Relaxed structures from a DFT study of an ordered monolayer of the carboxylic acid C12H22O2 (R-COOH → RCOO* + ½ H2, R = undec-10-enyl) on bare Rh(111)

They can include metastable forms, forms that only their symmetry keeps from distorting, and reference structures, such as a clean host or a free molecule. Many lattices were held, and may come from another functional. Learned potentials proposed many of the starting structures, and made any amorphous part.

A slab (12 C, 21 H, 2 O and 12 Rh atoms), relaxed in rev-vdW-DF2 with the first 6 atoms held:
47
Lattice="0 4.6394 0 -4.0178 -2.3197 0 0 0 42" pbc="T T F"
Rh -1.339 -0.773 1
Rh -2.679 1.546 1
Rh 0 1.546 1
Rh -2.679 -1.547 3.187
Rh -1.339 0.773 3.187
Rh 0 3.093 3.187
Rh -2.675 -0.012 5.38
Rh -0.006 0.005 5.381
Rh -1.34 2.316 5.351
Rh -2.677 1.541 7.474
Rh -4.011 -0.771 7.58
Rh -1.327 3.864 7.579
O -0.214 1.65 9.647
O -1.351 3.623 9.646
C -0.949 2.541 10.194
C -1.425 2.269 11.604
H -1.523 1.175 11.705
H -2.43 2.716 11.692
H -3.526 0.05 12.624
H -0.391 3.907 12.59
C -0.517 2.815 12.713
C -1.108 2.508 14.089
H -1.258 1.414 14.181
H -2.122 2.953 14.151
H -3.279 0.233 15.225
H -0.125 4.096 15.192
C -0.274 3 15.271
C -0.919 2.669 16.617
H -1.071 1.574 16.689
H -1.934 3.114 16.653
H -3.97 1.922 17.75
H -3.125 0.37 17.804
C -0.117 3.148 17.826
H -0.982 1.741 19.229
C -0.791 2.831 19.161
H -1.789 3.312 19.19
H -3.77 2.042 20.285
H -3.012 0.448 20.368
C -3.994 0.961 20.373
C -0.68 3.023 21.713
H -1.642 3.576 21.713
H -0.936 1.952 21.817
H -3.479 2.174 22.817
C -3.877 1.153 22.884
C -3.595 0.423 23.967
H -3.973 -0.597 24.085
H -2.986 0.822 24.781

A slab (12 C, 21 H, 2 O and 12 Rh atoms), relaxed in rev-vdW-DF2 with the first 6 atoms held:
47
Lattice="0 4.6394 0 -4.0178 -2.3197 0 0 0 42" pbc="T T F"
Rh -1.339 -0.773 1
Rh -2.679 1.546 1
Rh 0 1.546 1
Rh -2.679 -1.547 3.187
Rh -1.339 0.773 3.187
Rh 0 3.093 3.187
Rh -2.671 -0.003 5.351
Rh -4.005 2.325 5.381
Rh -1.336 2.309 5.38
Rh -1.333 3.862 7.474
Rh -4.017 -0.769 7.58
Rh -2.681 1.544 7.582
O -3.798 -0.667 9.647
O -2.662 1.306 9.649
C -3.065 0.224 10.196
C -2.596 -0.049 11.608
H -2.492 -1.143 11.704
H -1.594 0.403 11.706
H -3.628 1.58 12.609
H -0.511 2.374 12.594
C -3.517 0.485 12.712
C -2.959 0.141 14.093
H -2.832 -0.958 14.166
H -1.939 0.564 14.186
H -3.924 1.725 15.216
H -0.816 2.53 15.178
C -3.81 0.624 15.266
C -3.217 0.233 16.62
H -3.096 -0.868 16.659
H -2.193 0.648 16.704
H -1.059 2.609 17.727
C -0.03 3.01 17.818
H -0.134 4.113 17.795
H -3.366 -0.842 19.185
C -3.457 0.262 19.162
H -2.423 0.65 19.252
H -1.309 2.694 20.249
C -0.264 3.047 20.361
H -0.32 4.153 20.365
H -3.726 -0.87 21.702
C -3.731 0.24 21.709
H -2.679 0.556 21.834
H -1.615 2.835 22.792
C -0.538 3.037 22.866
C -0.076 3.684 23.94
H -3.029 1.585 24.062
H -0.743 4.009 24.741

A slab (12 C, 21 H, 2 O and 12 Rh atoms), relaxed in rev-vdW-DF2 with the first 6 atoms held:
47
Lattice="0 4.6394 0 -4.0178 -2.3197 0 0 0 42" pbc="T T F"
Rh -1.339 -0.773 1
Rh -2.679 1.546 1
Rh 0 1.546 1
Rh -2.679 -1.547 3.187
Rh -1.339 0.773 3.187
Rh 0 3.093 3.187
Rh -2.677 0.005 5.353
Rh -0.006 0.007 5.381
Rh -1.325 2.324 5.379
Rh -2.674 1.544 7.476
Rh -4.012 -0.78 7.592
Rh -1.34 3.861 7.569
O -1.521 -0.689 9.622
O -3.797 -0.666 9.677
C -2.647 -0.532 10.208
C -2.55 -0.064 11.642
H -2.504 1.042 11.572
H -1.567 -0.383 12.024
H -0.618 2.195 12.217
H -3.722 -1.578 12.647
C -3.662 -0.474 12.6
H -3.35 1.195 13.937
C -3.387 0.089 13.994
H -2.372 -0.222 14.31
H -1.374 2.375 14.826
H -0.445 0.899 15.119
C -0.363 2.003 15.081
H -3.904 1.319 16.412
C -3.963 0.213 16.452
H -2.932 -0.13 16.67
H -1.884 2.502 17.425
H -0.945 1.019 17.635
C -0.859 2.123 17.607
H -0.285 3.735 18.933
C -0.353 2.629 18.958
H -3.334 -0.049 19.115
H -2.261 2.512 19.992
C -1.212 2.194 20.144
H -1.233 1.088 20.187
C -0.703 2.748 21.485
H -0.826 3.845 21.505
H -3.632 0.238 21.551
C -1.383 2.131 22.669
H -1.199 1.058 22.808
H -2.383 -0.803 23.448
C -2.175 2.766 23.537
H -2.646 2.244 24.372

A slab (24 C, 42 H, 4 O and 28 Rh atoms), relaxed in rev-vdW-DF2 with the first 14 atoms held:
98
Lattice="-6.6964 -6.9591 0 4.0178 -2.3197 0 0 0 42" pbc="T T F"
Rh -2.678 -7.732 1
Rh -4.018 -5.413 1
Rh -1.339 -5.413 1
Rh -2.679 -3.093 1
Rh 0 -3.093 1
Rh 2.679 -3.093 1
Rh 1.339 -0.773 1
Rh -5.357 -6.186 3.187
Rh -2.678 -6.186 3.187
Rh 0 -6.186 3.187
Rh -1.339 -3.866 3.187
Rh 1.339 -3.866 3.187
Rh 0 -1.546 3.187
Rh 2.679 -1.546 3.187
Rh -6.691 -6.96 5.35
Rh -4.012 -6.962 5.351
Rh -1.33 -6.946 5.382
Rh -2.681 -4.65 5.384
Rh 0.006 -4.64 5.363
Rh -1.335 -2.325 5.353
Rh 1.332 -2.316 5.391
Rh -2.687 -7.738 7.477
Rh -2.672 -3.08 7.485
Rh 2.675 -3.089 7.502
Rh -4.029 -5.415 7.572
Rh -1.336 -5.398 7.607
Rh -0.005 -3.087 7.602
Rh 1.324 -0.77 7.57
O -5.23 -7.6 9.625
O -4.046 -5.654 9.629
O -1.164 -5.245 9.699
O -0.047 -3.262 9.677
C -4.521 -6.698 10.188
C -0.553 -4.28 10.266
H -3.219 -8.816 11.345
C -4.199 -6.905 11.645
C -0.398 -4.315 11.779
H -3.481 -3.94 11.816
H 1.784 -1.979 11.803
H -3.304 -6.305 11.87
C -3.986 -8.374 12.009
H 0.478 -3.693 12.026
H -5.025 -6.481 12.247
H -1.174 -6.294 12.201
H -1.275 -3.797 12.216
C -0.248 -5.718 12.374
H 0.108 -1.146 13.274
C -3.571 -8.512 13.469
H -2.653 -7.918 13.646
H 2.437 -3.579 13.772
C 0.092 -5.687 13.87
H -2.95 -5.296 13.904
C 3.363 -2.99 13.92
H 1.017 -5.096 14.02
H -4.342 -8.051 14.118
H -4.653 -5.35 14.356
H -0.7 -5.146 14.424
C -3.726 -4.757 14.48
H 0.778 -2.667 15.255
C -0.223 -0.75 15.382
H -5.997 -7.111 15.519
H -0.911 -2.762 15.754
H -2.358 -6.688 15.902
C 0.015 -2.171 15.885
C -3.332 -4.756 15.959
H 3.032 -2.58 16.017
H -2.402 -4.17 16.091
H -4.051 -6.751 16.391
C -3.118 -6.166 16.514
H -0.087 -6.553 16.554
H 1.433 -4.143 17.235
C 0.452 -2.217 17.349
H 1.381 -1.627 17.466
H -0.246 -4.221 17.765
H -1.761 -8.155 17.905
C 0.685 -3.633 17.871
C -2.697 -6.203 17.984
H -0.301 -1.708 17.979
H -1.749 -5.647 18.115
H -3.456 -8.191 18.393
C -2.514 -7.623 18.518
H -3.445 -5.667 18.599
H -1.94 -3.348 19.187
C 1.152 -3.667 19.333
H 2.082 -3.07 19.42
C -2.594 -2.737 19.825
H -5.203 -7.362 19.947
C -2.093 -7.666 19.994
H 0.406 -3.177 19.984
H -1.146 -7.101 20.101
C -5.927 -6.746 20.498
H -2.843 -7.142 20.615
C -3.076 -3.272 20.95
H -2.826 -4.292 21.252
C 0.111 -0.329 21.525
H 0.284 -5.024 21.616
H 0.279 -1.363 21.835
H 3.391 -2.075 22.096

A slab (24 C, 42 H, 4 O and 28 Rh atoms), relaxed in rev-vdW-DF2 with the first 14 atoms held:
98
Lattice="-1.3393 6.9591 0 -5.3571 -4.6394 0 0 0 42" pbc="T T F"
Rh -5.357 -3.093 1
Rh -4.018 -0.773 1
Rh -1.339 -0.773 1
Rh -5.357 1.546 1
Rh -2.679 1.546 1
Rh -4.018 3.866 1
Rh -1.339 3.866 1
Rh -5.357 -1.546 3.187
Rh -2.679 -1.546 3.187
Rh -4.018 0.773 3.187
Rh -1.339 0.773 3.187
Rh -5.357 3.093 3.187
Rh -2.679 3.093 3.187
Rh -1.339 5.413 3.187
Rh -5.354 -0.003 5.347
Rh -2.683 4.641 5.349
Rh -5.358 -4.62 5.375
Rh -4.012 -2.322 5.39
Rh -2.692 -0.001 5.384
Rh -4.015 2.32 5.353
Rh -1.337 2.306 5.374
Rh -1.321 -0.774 7.505
Rh -5.383 1.536 7.498
Rh -2.682 1.532 7.548
Rh -3.999 3.852 7.539
Rh -1.335 3.892 7.478
Rh -5.353 -3.087 7.639
Rh -4.026 -0.772 7.586
O -2.758 1.654 9.598
O -3.799 3.678 9.58
O -4.161 -0.838 9.661
O -5.258 -2.826 9.753
C -3.202 2.706 10.156
C -4.672 -1.826 10.289
H -1.442 4.408 11.358
H -3.08 5.03 11.44
C -2.961 2.885 11.626
C -4.572 -1.793 11.817
C -2.404 4.284 11.89
H -3.06 -0.257 11.979
H -2.283 2.09 11.972
H -3.914 -2.633 12.102
H -4.7 0.35 12.051
H -5.564 -2.056 12.223
H -3.92 2.752 12.159
C -4.055 -0.472 12.407
H -1.08 -0.26 13.174
H -6.114 1.483 13.177
C -2.236 4.557 13.372
C -1.742 5.969 13.657
H -1.547 3.817 13.822
C -3.986 -0.443 13.947
H -3.205 4.395 13.882
H -2.472 1.1 14.106
H -4.121 1.71 14.095
H -3.331 -1.256 14.309
H -4.983 -0.66 14.371
C -3.486 0.901 14.5
H -0.421 1.45 15.008
H -5.472 3.141 15.047
C -1.645 6.252 15.148
C -5.138 -3.956 15.487
H -1.302 -0.846 15.608
H -6.355 0.85 15.621
C -3.454 1.041 16.029
H -3.561 3.204 16.013
H -1.923 2.572 16.059
H -4.468 0.88 16.439
H -2.826 0.247 16.475
C -2.936 2.417 16.475
H -5.188 -1.565 16.909
C -5.087 -3.72 16.993
H -3.548 -2.195 17.008
C -4.572 -2.344 17.396
H -0.744 0.776 17.41
H -5.805 2.455 17.466
H -1.362 4.189 17.887
H -3.006 4.81 17.881
C -2.888 2.651 17.989
C -2.357 4.044 18.345
H -3.898 2.522 18.423
H -2.264 1.875 18.469
H -4.597 0.065 18.69
C -4.598 -2.135 18.914
H -5.621 -2.374 19.266
C -4.248 -0.742 19.347
H -3.941 -2.87 19.413
H -1.018 -0.45 19.488
C -2.273 4.334 19.849
C -1.892 5.759 20.14
H -3.267 4.13 20.293
H -1.569 3.648 20.351
C -3.607 -0.41 20.47
H -3.424 0.635 20.731
C -6.439 1.53 21.118
H -3.244 -1.16 21.177
H -6.235 2.591 21.282
H -5.953 0.822 21.795

A slab (24 C, 42 H, 4 O and 28 Rh atoms), relaxed in rev-vdW-DF2 with the first 14 atoms held:
98
Lattice="-6.6964 -6.9591 0 4.0178 -2.3197 0 0 0 42" pbc="T T F"
Rh -2.678 -7.732 1
Rh -4.018 -5.413 1
Rh -1.339 -5.413 1
Rh -2.679 -3.093 1
Rh 0 -3.093 1
Rh 2.679 -3.093 1
Rh 1.339 -0.773 1
Rh -5.357 -6.186 3.187
Rh -2.678 -6.186 3.187
Rh 0 -6.186 3.187
Rh -1.339 -3.866 3.187
Rh 1.339 -3.866 3.187
Rh 0 -1.546 3.187
Rh 2.679 -1.546 3.187
Rh -4.016 -6.952 5.344
Rh -1.327 -6.959 5.377
Rh -0.007 -4.651 5.379
Rh -2.679 -4.63 5.4
Rh -1.337 -2.327 5.357
Rh 1.345 -2.331 5.352
Rh -0.008 -0.008 5.358
Rh -2.687 -7.768 7.478
Rh 0.007 -3.075 7.481
Rh 1.335 -0.776 7.502
Rh -4.025 -5.436 7.576
Rh -1.351 -5.412 7.566
Rh -2.677 -3.059 7.584
Rh 2.682 -3.077 7.606
O -3.813 -5.749 9.63
O -1.541 -5.578 9.615
O 2.636 -3.238 9.699
O -2.574 -2.858 9.654
C -2.66 -5.848 10.171
C 2.095 -4.258 10.252
H -4.223 -7.778 11.371
H -1.74 -7.124 11.542
C -2.57 -6.396 11.576
C -1.711 -2.117 11.744
H -0.839 -2.797 11.82
H -3.352 -3.514 11.859
C -3.838 -7.055 12.113
H -4.629 -6.298 12.249
H -2.229 -5.585 12.245
H 2.622 -3.474 12.176
C 1.117 -5.049 12.49
H 0.334 -4.28 12.622
H -2.852 -8.592 13.256
C -3.558 -7.76 13.44
H 1.328 -2 13.459
H -1.744 -4.083 13.712
H -4.236 -4.625 13.935
C -2.52 -3.306 13.856
H -3.032 -7.066 14.126
C 1.896 -1.34 14.145
H -5.478 -7.459 14.386
H -2.048 -2.526 14.483
C -3.708 -3.915 14.603
H -0.422 -5.437 14.835
H 2.908 -2.942 15.177
C 2.238 -2.098 15.427
H 0.427 -3.284 15.518
H -2.628 -5.461 15.659
C -3.326 -4.637 15.897
H -5.103 -5.872 15.975
H -3.872 -8.395 16.095
C 1.02 -2.624 16.183
H 0.355 -1.777 16.438
C -4.533 -5.201 16.648
H -2.768 -3.947 16.559
H -1.205 -6.693 16.901
H 2.065 -4.216 17.205
H -0.392 -4.612 17.538
C 1.386 -3.38 17.459
H -3.495 -6.795 17.678
C -4.172 -5.957 17.928
H -5.925 -7.225 18.012
H 1.962 -2.714 18.131
C 0.168 -3.926 18.203
H -0.525 -3.096 18.432
H -3.6 -5.292 18.603
C -5.397 -6.502 18.663
H -2.096 -8 18.845
H -2.782 -3.15 19.285
C 0.519 -4.654 19.509
H -1.257 -5.968 19.595
H -4.307 -7.955 19.847
C -5.07 -7.169 20.008
H -0.066 -1.63 20.075
C -0.694 -5.226 20.179
H 1.039 -3.962 20.198
C 0.414 -0.821 20.643
H -4.619 -6.425 20.691
C -1.144 -4.881 21.388
H -2.052 -5.319 21.81
C -0.129 -0.441 21.803
H -0.619 -4.141 22
H 2.988 -3.237 22.199
H -2.37 -8.914 22.4

A slab (12 C, 21 H, 2 O and 16 Rh atoms), relaxed in rev-vdW-DF2 with the first 8 atoms held:
51
Lattice="-2.6785 -4.6394 0 4.0178 -2.3197 0 0 0 42" pbc="T T F"
Rh 1.339 -5.413 1
Rh 0 -3.093 1
Rh 2.679 -3.093 1
Rh 1.339 -0.773 1
Rh -1.339 -3.866 3.187
Rh 1.339 -3.866 3.187
Rh 0 -1.547 3.187
Rh 2.679 -1.547 3.187
Rh -2.664 -4.646 5.356
Rh 0.002 -4.64 5.395
Rh -1.325 -2.33 5.357
Rh 1.352 -2.327 5.362
Rh 1.348 -5.417 7.499
Rh 2.692 -3.102 7.48
Rh 0.001 -3.093 7.596
Rh 1.338 -0.775 7.584
O 1.369 -1.016 9.646
O 0.25 -3 9.667
C 0.973 -2.093 10.208
H 0.684 -6.053 11.331
C 1.439 -2.35 11.627
H 1.763 -3.406 11.657
C -0.119 -6.059 12.092
H -0.494 -5.021 12.138
H 0.561 -2.289 12.298
H -1.674 -3.143 13.146
H 3.539 -2.869 13.367
C 3.139 -1.84 13.443
C 1.567 -5.545 13.933
H 1.156 -4.525 14.063
H 2.334 -1.887 14.203
H 0.071 -2.626 14.959
H -1.372 -4.694 15.1
C -1.799 -3.682 15.238
C -0.709 -2.734 15.739
H 2.88 -4.042 15.876
H 1.442 -6.108 16.022
H 1.821 -2.136 16.813
H 0.377 -4.197 16.913
C -0.062 -3.189 17.046
C 1.007 -2.225 17.56
H 0.571 -1.212 17.656
H -0.851 -3.303 17.817
H 2.068 -3.637 18.847
C 1.598 -2.638 18.914
H -0.359 -5.224 19.291
C 2.581 -1.638 19.453
H 0.76 -2.746 19.633
C 1.025 -6.566 20.116
H -0.017 -0.64 20.319
H 1.679 -5.781 20.504

A slab (12 C, 21 H, 2 O and 16 Rh atoms), relaxed in rev-vdW-DF2 with the first 8 atoms held:
51
Lattice="2.6785 4.6394 0 -5.3571 0 0 0 0 42" pbc="T T F"
Rh -2.679 1.546 1
Rh 0 1.546 1
Rh -1.339 3.866 1
Rh 1.339 3.866 1
Rh -4.018 0.773 3.187
Rh -1.339 0.773 3.187
Rh -2.679 3.093 3.187
Rh 0 3.093 3.187
Rh -1.35 2.314 5.36
Rh 1.331 2.315 5.369
Rh -0.001 4.639 5.398
Rh 2.668 4.633 5.362
Rh -0.015 1.539 7.493
Rh -1.337 3.868 7.502
Rh -2.678 1.552 7.591
Rh 1.344 3.865 7.601
O -2.909 1.638 9.653
O 1.319 3.618 9.671
C -3.643 2.525 10.208
H -3.934 0.101 11.396
H 0.096 2.305 11.521
C 1.198 2.236 11.603
C -3.759 0.874 12.167
H 1.497 3.065 12.27
H -2.672 0.853 12.369
H -0.269 0.539 13.199
H -1.584 3.03 13.247
C -4.543 0.529 13.434
C -1.49 3.81 14.027
H -4.395 1.316 14.199
H -0.42 3.818 14.316
H 1.951 3.391 14.942
H -1.989 1.287 15.069
C -2.338 3.419 15.238
C -1.943 2.074 15.847
H -2.264 4.207 16.012
H -0.883 2.121 16.169
H -3.864 1.564 16.719
C -2.808 1.669 17.04
H 0.304 4.18 16.991
C -2.341 0.379 17.712
H -2.804 2.487 17.787
H -1.278 0.495 18.002
H -1.524 4.418 18.679
C -3.159 0.016 18.958
H -3.218 0.913 19.605
C 0.11 3.527 19.747
H -1.634 2.357 20.013
H 1.184 3.614 19.967
C -0.563 2.467 20.202
H -0.083 1.682 20.791

A slab (12 C, 21 H, 2 O and 16 Rh atoms), relaxed in rev-vdW-DF2 with the first 8 atoms held:
51
Lattice="-2.6785 -4.6394 0 4.0178 -2.3197 0 0 0 42" pbc="T T F"
Rh 1.339 -5.413 1
Rh 0 -3.093 1
Rh 2.679 -3.093 1
Rh 1.339 -0.773 1
Rh -1.339 -3.866 3.187
Rh 1.339 -3.866 3.187
Rh 0 -1.547 3.187
Rh 2.679 -1.547 3.187
Rh 0.012 -4.646 5.361
Rh -1.325 -2.327 5.357
Rh 1.339 -2.32 5.395
Rh 0.011 -0.008 5.354
Rh 1.349 -5.419 7.479
Rh 2.686 -3.1 7.497
Rh -0.002 -3.096 7.597
Rh 1.336 -0.773 7.58
O -1.126 -5.323 9.64
O 0.051 -3.374 9.669
C -0.376 -4.455 10.203
H 2.891 -2.249 11.282
C 0.095 -4.758 11.611
H 1.177 -4.529 11.626
H 1.421 -1.736 12.108
C 2.51 -1.557 12.057
H -0.372 -4.029 12.301
H -0.808 -1.696 13.078
H 1.583 -6.364 13.319
C 3.168 -1.879 13.399
C 2.896 -3.308 13.872
H 1.806 -3.451 13.997
H 0.143 -5.804 14.173
H -0.419 -3.489 14.879
H 0.681 -1.221 15.047
C -0.41 -1.345 15.178
C -0.707 -2.763 15.666
H 2.218 -5.204 15.8
H 3.314 -2.94 15.963
H 0.022 -5.273 16.7
H 1.101 -3.008 16.836
C 0.007 -3.122 16.969
C -0.3 -4.536 17.462
H -1.394 -4.666 17.565
H -0.272 -2.394 17.756
H 3.156 -2.421 18.613
H 1.464 -4.695 18.694
C 0.373 -4.858 18.805
C 2.801 -1.619 19.275
H 0.025 -4.141 19.57
C 2.181 -1.947 20.411
H 2.024 -2.989 20.699
H 1.807 -1.18 21.096
